HSE06 run on beta-trimagnesium diarsenide finished: theoretical band gap = 1.54 eV [experiment: Mg3As2 (cubic, Ia-3): band gap 2.6 eV]